DFT results

Within PET-OMat-S+D3(BJ) (machine-learned potential), W3MoSe5STe2 (Pm, #6) is found to have a formation energy referenced to the Pm phases of W3MoS6Te2 and W3MoSe6Te2 of 6.595 meV/atom.